crystal  space group  case  method  remark  result
monoclinic Na3B3O4(OH)4  Cc  free holes  HSE06 + SOC  The holes are so heavy that they may hop rather than move in bands, which the calculation assumes  Seebeck coefficient at 300 K and a carrier concentration of 1e+18 cm⁻³ 790 μV/K; Seebeck coefficient at 300 K and a carrier concentration of 1e+19 cm⁻³ 591 μV/K; Seebeck coefficient at 300 K and a carrier concentration of 1e+20 cm⁻³ 393 μV/K; Seebeck coefficient at 300 K and a carrier concentration of 1e+21 cm⁻³ 194 μV/K
Sr3In5  Cmcm  electrons  r²SCAN + SOC  The undoped crystal's own electrons and holes change the coefficient by 10 μV/K or more up to 10²¹ per cm³ at 300 K, up to 10²¹ at 600 K and up to 10²¹ at 900 K, and the second set's often at heavier doping and lower temperature too. Those values, of which some even have their sign reversed, hang on the overlap, and on giving electrons and holes the same relaxation time. r2SCAN can close a real gap. HSE06 gives these bands no gap  Seebeck coefficient at 300 K and a carrier concentration of 1e+18 cm⁻³ 6 μV/K; Seebeck coefficient at 300 K and a carrier concentration of 1e+19 cm⁻³ 6 μV/K; Seebeck coefficient at 300 K and a carrier concentration of 1e+20 cm⁻³ 6 μV/K; Seebeck coefficient at 300 K and a carrier concentration of 1e+21 cm⁻³ 13 μV/K
orthorhombic BaCl2·H2O  Pnma  free holes  r²SCAN + SOC  -  Seebeck coefficient at 300 K and a carrier concentration of 1e+18 cm⁻³ 597 μV/K; Seebeck coefficient at 300 K and a carrier concentration of 1e+19 cm⁻³ 400 μV/K; Seebeck coefficient at 300 K and a carrier concentration of 1e+20 cm⁻³ 216 μV/K; Seebeck coefficient at 300 K and a carrier concentration of 1e+21 cm⁻³ 90 μV/K
rhombohedral Ag3VSe3S  R3m  free holes  HSE06 + SOC  -  Seebeck coefficient at 300 K and a carrier concentration of 1e+18 cm⁻³ 455 μV/K; Seebeck coefficient at 300 K and a carrier concentration of 1e+19 cm⁻³ 266 μV/K; Seebeck coefficient at 300 K and a carrier concentration of 1e+20 cm⁻³ 144 μV/K; Seebeck coefficient at 300 K and a carrier concentration of 1e+21 cm⁻³ 67 μV/K
monoclinic Cs2SiS3  C2/m  free holes  HSE06 + SOC  The holes are so heavy that they may hop rather than move in bands, which the calculation assumes  Seebeck coefficient at 300 K and a carrier concentration of 1e+18 cm⁻³ 705 μV/K; Seebeck coefficient at 300 K and a carrier concentration of 1e+19 cm⁻³ 506 μV/K; Seebeck coefficient at 300 K and a carrier concentration of 1e+20 cm⁻³ 310 μV/K; Seebeck coefficient at 300 K and a carrier concentration of 1e+21 cm⁻³ 121 μV/K
cubic magnesium cadmium sulfide MgCd3S4  P-43m  conduction electrons  HSE06 + SOC  -  Seebeck coefficient at 300 K and a carrier concentration of 1e+18 cm⁻³ -292 μV/K; Seebeck coefficient at 300 K and a carrier concentration of 1e+19 cm⁻³ -120 μV/K; Seebeck coefficient at 300 K and a carrier concentration of 1e+20 cm⁻³ -32 μV/K
monoclinic silver zirconium fluoride Ag3ZrF7  Cm  conduction electrons  r²SCAN + SOC  -  Seebeck coefficient at 300 K and a carrier concentration of 1e+18 cm⁻³ -448 μV/K; Seebeck coefficient at 300 K and a carrier concentration of 1e+19 cm⁻³ -254 μV/K; Seebeck coefficient at 300 K and a carrier concentration of 1e+20 cm⁻³ -93 μV/K; Seebeck coefficient at 300 K and a carrier concentration of 1e+21 cm⁻³ -22 μV/K
rhombohedral potassium scandium sulfide KScS2  R-3m  conduction electrons  HSE06 + SOC  -  Seebeck coefficient at 300 K and a carrier concentration of 1e+18 cm⁻³ -565 μV/K; Seebeck coefficient at 300 K and a carrier concentration of 1e+19 cm⁻³ -368 μV/K; Seebeck coefficient at 300 K and a carrier concentration of 1e+20 cm⁻³ -181 μV/K; Seebeck coefficient at 300 K and a carrier concentration of 1e+21 cm⁻³ -54 μV/K
hexagonal W3Te2Se4  P-6m2  free holes  HSE06 + SOC  -  Seebeck coefficient at 300 K and a carrier concentration of 1e+18 cm⁻³ 434 μV/K; Seebeck coefficient at 300 K and a carrier concentration of 1e+19 cm⁻³ 236 μV/K; Seebeck coefficient at 300 K and a carrier concentration of 1e+20 cm⁻³ 58 μV/K; Seebeck coefficient at 300 K and a carrier concentration of 1e+21 cm⁻³ 34 μV/K
CdBeTe2  I-42d  holes  r²SCAN + SOC  -  Seebeck coefficient at 300 K and a carrier concentration of 1e+18 cm⁻³ 453 μV/K; Seebeck coefficient at 300 K and a carrier concentration of 1e+19 cm⁻³ 263 μV/K; Seebeck coefficient at 300 K and a carrier concentration of 1e+20 cm⁻³ 105 μV/K; Seebeck coefficient at 300 K and a carrier concentration of 1e+21 cm⁻³ 32 μV/K
monoclinic CaGeO3 (calcium metagermanate)  C2/c  conduction electrons  r²SCAN + SOC  -  Seebeck coefficient at 300 K and a carrier concentration of 1e+18 cm⁻³ -389 μV/K; Seebeck coefficient at 300 K and a carrier concentration of 1e+19 cm⁻³ -200 μV/K; Seebeck coefficient at 300 K and a carrier concentration of 1e+20 cm⁻³ -62 μV/K
monoclinic barium tantalum fluoride BaTaF7  P2_1/m  free holes  r²SCAN + SOC  The holes are so heavy that they may hop rather than move in bands, which the calculation assumes  Seebeck coefficient at 300 K and a carrier concentration of 1e+18 cm⁻³ 775 μV/K; Seebeck coefficient at 300 K and a carrier concentration of 1e+19 cm⁻³ 577 μV/K; Seebeck coefficient at 300 K and a carrier concentration of 1e+20 cm⁻³ 381 μV/K; Seebeck coefficient at 300 K and a carrier concentration of 1e+21 cm⁻³ 197 μV/K
tetragonal MgHgSi2P4  I-4  conduction electrons  HSE06 + SOC  -  Seebeck coefficient at 300 K and a carrier concentration of 1e+18 cm⁻³ -408 μV/K; Seebeck coefficient at 300 K and a carrier concentration of 1e+19 cm⁻³ -216 μV/K; Seebeck coefficient at 300 K and a carrier concentration of 1e+20 cm⁻³ -82 μV/K; Seebeck coefficient at 300 K and a carrier concentration of 1e+21 cm⁻³ -42 μV/K
ZrMo2O8  P-3m1  holes  HSE06 + SOC  -  Seebeck coefficient at 300 K and a carrier concentration of 1e+18 cm⁻³ 774 μV/K; Seebeck coefficient at 300 K and a carrier concentration of 1e+19 cm⁻³ 575 μV/K; Seebeck coefficient at 300 K and a carrier concentration of 1e+20 cm⁻³ 377 μV/K; Seebeck coefficient at 300 K and a carrier concentration of 1e+21 cm⁻³ 184 μV/K
cubic HoN (holmium nitride)  Fm-3m  conduction electrons  HSE06  -  Seebeck coefficient at 300 K and a carrier concentration of 1e+18 cm⁻³ -427 μV/K; Seebeck coefficient at 300 K and a carrier concentration of 1e+19 cm⁻³ -234 μV/K; Seebeck coefficient at 300 K and a carrier concentration of 1e+20 cm⁻³ -81 μV/K
orthorhombic CsMnO4 (cesium permanganate)  Pnma  conduction electrons  r²SCAN + SOC  The electrons are so heavy that they may hop rather than move in bands, which the calculation assumes  Seebeck coefficient at 300 K and a carrier concentration of 1e+18 cm⁻³ -761 μV/K; Seebeck coefficient at 300 K and a carrier concentration of 1e+19 cm⁻³ -563 μV/K; Seebeck coefficient at 300 K and a carrier concentration of 1e+20 cm⁻³ -367 μV/K; Seebeck coefficient at 300 K and a carrier concentration of 1e+21 cm⁻³ -184 μV/K
monoclinic KCrO3Cl (potassium chlorochromate)  P2_1/c  conduction electrons  r²SCAN + SOC  The electrons are so heavy that they may hop rather than move in bands, which the calculation assumes  Seebeck coefficient at 300 K and a carrier concentration of 1e+18 cm⁻³ -743 μV/K; Seebeck coefficient at 300 K and a carrier concentration of 1e+19 cm⁻³ -545 μV/K; Seebeck coefficient at 300 K and a carrier concentration of 1e+20 cm⁻³ -348 μV/K; Seebeck coefficient at 300 K and a carrier concentration of 1e+21 cm⁻³ -160 μV/K
monoclinic SrGa2SiO6  C2/c  free holes  r²SCAN + SOC  -  Seebeck coefficient at 300 K and a carrier concentration of 1e+18 cm⁻³ 618 μV/K; Seebeck coefficient at 300 K and a carrier concentration of 1e+19 cm⁻³ 421 μV/K; Seebeck coefficient at 300 K and a carrier concentration of 1e+20 cm⁻³ 229 μV/K; Seebeck coefficient at 300 K and a carrier concentration of 1e+21 cm⁻³ 80 μV/K
Na4TiO4  P-1  holes  HSE06 + SOC  The holes are so heavy that they may hop rather than move in bands, which the calculation assumes  Seebeck coefficient at 300 K and a carrier concentration of 1e+18 cm⁻³ 806 μV/K; Seebeck coefficient at 300 K and a carrier concentration of 1e+19 cm⁻³ 608 μV/K; Seebeck coefficient at 300 K and a carrier concentration of 1e+20 cm⁻³ 409 μV/K; Seebeck coefficient at 300 K and a carrier concentration of 1e+21 cm⁻³ 213 μV/K
rhombohedral CaHfO3 (calcium hafnate)  R-3c  free holes  r²SCAN + SOC  -  Seebeck coefficient at 300 K and a carrier concentration of 1e+18 cm⁻³ 484 μV/K; Seebeck coefficient at 300 K and a carrier concentration of 1e+19 cm⁻³ 292 μV/K; Seebeck coefficient at 300 K and a carrier concentration of 1e+20 cm⁻³ 140 μV/K; Seebeck coefficient at 300 K and a carrier concentration of 1e+21 cm⁻³ 111 μV/K
tetragonal ScNbSi2O8  I-4m2  free holes  r²SCAN + SOC  -  Seebeck coefficient at 300 K and a carrier concentration of 1e+18 cm⁻³ 639 μV/K; Seebeck coefficient at 300 K and a carrier concentration of 1e+19 cm⁻³ 441 μV/K; Seebeck coefficient at 300 K and a carrier concentration of 1e+20 cm⁻³ 246 μV/K; Seebeck coefficient at 300 K and a carrier concentration of 1e+21 cm⁻³ 87 μV/K
triclinic NbS2Br2  P-1  free holes  r²SCAN + SOC  -  Seebeck coefficient at 300 K and a carrier concentration of 1e+18 cm⁻³ 684 μV/K; Seebeck coefficient at 300 K and a carrier concentration of 1e+19 cm⁻³ 486 μV/K; Seebeck coefficient at 300 K and a carrier concentration of 1e+20 cm⁻³ 289 μV/K; Seebeck coefficient at 300 K and a carrier concentration of 1e+21 cm⁻³ 102 μV/K
La2SiO5  P21/c  holes  HSE06 + SOC  The holes are so heavy that they may hop rather than move in bands, which the calculation assumes  Seebeck coefficient at 300 K and a carrier concentration of 1e+18 cm⁻³ 790 μV/K; Seebeck coefficient at 300 K and a carrier concentration of 1e+19 cm⁻³ 592 μV/K; Seebeck coefficient at 300 K and a carrier concentration of 1e+20 cm⁻³ 394 μV/K; Seebeck coefficient at 300 K and a carrier concentration of 1e+21 cm⁻³ 198 μV/K
TlIn3S5  C2/m  electrons  r²SCAN + SOC  -  Seebeck coefficient at 300 K and a carrier concentration of 1e+18 cm⁻³ -518 μV/K; Seebeck coefficient at 300 K and a carrier concentration of 1e+19 cm⁻³ -324 μV/K; Seebeck coefficient at 300 K and a carrier concentration of 1e+20 cm⁻³ -155 μV/K; Seebeck coefficient at 300 K and a carrier concentration of 1e+21 cm⁻³ -54 μV/K
AgPSe3  C2/m  electrons  HSE06 + SOC  -  Seebeck coefficient at 300 K and a carrier concentration of 1e+18 cm⁻³ -533 μV/K; Seebeck coefficient at 300 K and a carrier concentration of 1e+19 cm⁻³ -340 μV/K; Seebeck coefficient at 300 K and a carrier concentration of 1e+20 cm⁻³ -176 μV/K; Seebeck coefficient at 300 K and a carrier concentration of 1e+21 cm⁻³ -77 μV/K
orthorhombic SrAl2(PO4)2F2  P2_12_12_1  conduction electrons  r²SCAN + SOC  -  Seebeck coefficient at 300 K and a carrier concentration of 1e+18 cm⁻³ -437 μV/K; Seebeck coefficient at 300 K and a carrier concentration of 1e+19 cm⁻³ -246 μV/K; Seebeck coefficient at 300 K and a carrier concentration of 1e+20 cm⁻³ -94 μV/K; Seebeck coefficient at 300 K and a carrier concentration of 1e+21 cm⁻³ -18 μV/K
orthorhombic barium platinum sulfide BaPtS2  Cmcm  conduction electrons  HSE06 + SOC  -  Seebeck coefficient at 300 K and a carrier concentration of 1e+18 cm⁻³ -431 μV/K; Seebeck coefficient at 300 K and a carrier concentration of 1e+19 cm⁻³ -240 μV/K; Seebeck coefficient at 300 K and a carrier concentration of 1e+20 cm⁻³ -112 μV/K; Seebeck coefficient at 300 K and a carrier concentration of 1e+21 cm⁻³ -70 μV/K
triclinic La2SiO4(CN2)  P-1  conduction electrons  r²SCAN + SOC  The electrons are so heavy that they may hop rather than move in bands, which the calculation assumes  Seebeck coefficient at 300 K and a carrier concentration of 1e+18 cm⁻³ -762 μV/K; Seebeck coefficient at 300 K and a carrier concentration of 1e+19 cm⁻³ -564 μV/K; Seebeck coefficient at 300 K and a carrier concentration of 1e+20 cm⁻³ -365 μV/K; Seebeck coefficient at 300 K and a carrier concentration of 1e+21 cm⁻³ -166 μV/K
monoclinic Rb2U2O7 (rubidium diuranate)  P2_1/c  conduction electrons  r²SCAN + SOC  -  Seebeck coefficient at 300 K and a carrier concentration of 1e+18 cm⁻³ -613 μV/K; Seebeck coefficient at 300 K and a carrier concentration of 1e+19 cm⁻³ -415 μV/K; Seebeck coefficient at 300 K and a carrier concentration of 1e+20 cm⁻³ -216 μV/K; Seebeck coefficient at 300 K and a carrier concentration of 1e+21 cm⁻³ -37 μV/K
C40 tungsten disilicide  -  free holes  HSE06 + SOC  -  Seebeck coefficient at 300 K and a carrier concentration of 1e+18 cm⁻³ 492 μV/K; Seebeck coefficient at 300 K and a carrier concentration of 1e+19 cm⁻³ 297 μV/K; Seebeck coefficient at 300 K and a carrier concentration of 1e+20 cm⁻³ 124 μV/K; Seebeck coefficient at 300 K and a carrier concentration of 1e+21 cm⁻³ 43 μV/K
orthorhombic K2ZnGe2O6  C222_1  conduction electrons  r²SCAN + SOC  -  Seebeck coefficient at 300 K and a carrier concentration of 1e+18 cm⁻³ -382 μV/K; Seebeck coefficient at 300 K and a carrier concentration of 1e+19 cm⁻³ -194 μV/K; Seebeck coefficient at 300 K and a carrier concentration of 1e+20 cm⁻³ -58 μV/K
BaAg2S2  P-3m1  holes  r²SCAN + SOC  -  Seebeck coefficient at 300 K and a carrier concentration of 1e+18 cm⁻³ 560 μV/K; Seebeck coefficient at 300 K and a carrier concentration of 1e+19 cm⁻³ 364 μV/K; Seebeck coefficient at 300 K and a carrier concentration of 1e+20 cm⁻³ 185 μV/K; Seebeck coefficient at 300 K and a carrier concentration of 1e+21 cm⁻³ 94 μV/K